Calculated properties

At the GGA-PBEsol level, the Si9C (11-20) surface (space group R3m) (7.4 Å film) (remark: doubtful) shows a density of states within about 0.2 eV of the Fermi energy of 0.189 states/eV per atom.
According to r²SCAN+rVV10, a 2D sheet of CuSn3O4 (space group Pmm2) (3 layers) has a density of states within about 0.2 eV of the Fermi energy of 0.189 states/eV per atom.
According to GGA-PBEsol, the Ta3Ge4Si2 (0 0 1) surface (space group C222) (13.3 Å film) has a density of states within about 0.2 eV of the Fermi energy of 0.659 states/eV per atom.
At the GGA-PBEsol level, a (110)-oriented film of FeRh (about 10 Å thick, with Zr for the outermost Fe) shows a density of states within about 0.2 eV of the Fermi energy of 1.029 states/eV per atom, a spin polarization near the Fermi level of -40.56 % and a maximum local spin moment of 3.042 μ_B.
At the WC level, the MoPt2-type VPt2 (0 0 1) surface (8.4 Å film) shows a density of states within about 0.2 eV of the Fermi energy of 1.288 states/eV per atom.
According to optB88-vdW, a sheet of ZrTiSe2Te2 (space group Pm) (1 layer) (remark: doubtful) has a density of states within about 0.2 eV of the Fermi energy of 0.304 states/eV per atom.
At the AM05 level, the bcc Fe (0 0 1) surface (9.8 Å film) shows a density of states within about 0.2 eV of the Fermi energy of 1.178 states/eV per atom, a spin polarization near the Fermi level of -13.78 % and a maximum local spin moment of 3.073 μ_B.
At the GGA-PBEsol level, the Cr2Te3 (11-20) surface (space group R-3) (10.2 Å film) shows a density of states within about 0.2 eV of the Fermi energy of 0.485 states/eV per atom, a spin polarization near the Fermi level of 92.64 % and a maximum local spin moment of 3.074 μ_B.
According to r²SCAN, the In2BP2As (1 0 0) surface (space group I-4m2) (5.7 Å film) has a density of states within about 0.2 eV of the Fermi energy of 0.163 states/eV per atom.
According to vdW-DF-cx, the (100) surface of Ti4CN (space group I-4m2) (4.2 Å film) has a density of states within about 0.2 eV of the Fermi energy of 0.785 states/eV per atom.
At the GGA-PBE level, the (100) surface of Ag2CuSn (space group Pmmn) (7.1 Å film) shows a density of states within about 0.2 eV of the Fermi energy of 0.331 states/eV per atom.
According to PW91, the AgCuAu2Sn2 (1 0 0) surface (space group Immm) (4.1 Å film) has a density of states within about 0.2 eV of the Fermi energy of 0.344 states/eV per atom.